Calculated properties

formula; space group; system; method; remark; calculated bandgap [eV]
As1 La1 P1; P21/c, monoclinic; -; HSE06; -; 0.34
C2 Mg1 N4 Zn1; P2/m, monoclinic; -; PBEsol; -; 1.92
(110) Cu1 Pt2 Ti1 surface; P4/mmm, tetragonal; t_film = 9.1 Å; optB88-vdW; -; 0.00
(110) S4 Sn1 V1 surface; Imma, orthorhombic; t_film = 4.9 Å; HSEsol; doubtful; 0.83
(110) Ag1 In4 surface; I4/mmm, tetragonal; t_film = 7.0 Å; SCAN+rVV10; -; 0.00
(110) H6 Ir1 Na1 Pb1 surface; F-43m, cubic; t_film = 10.4 Å; HSE06; -; 2.94
(0001) Au1 Bi8 Ni3 surface; R-3, rhombohedral; t_film = 3.7 Å; HISS; -; 0.00
Mo1 Nb2 W8; C2/m, monoclinic; -; HSE12; -; 0.00
Cu4 O4 S1 Se3 Y4; I4mm, tetragonal; -; GW (G₀W₀@HSE06); -; 2.44
(11-20) C1 N2 Nb2 W1 surface; P-6m2, hexagonal; t_film = 5.9 Å; r2SCAN; -; 0.00
(100) Cr1 Hf2 N4 Ti1 surface; I-4m2, tetragonal; t_film = 8.8 Å; HSE03; -; 0.00
(10-11) Ir1 Pt1 surface; R-3m, rhombohedral; t_film = 7.1 Å; r2SCAN; -; 0.00